Computed values

KNiCl3 (potassium nickel chloride) (P63cm), (10-10) facet, terminated by Cl over KNiCl, from the bulk band edges
functional: r2SCAN+U
electron affinity: 4.03 eV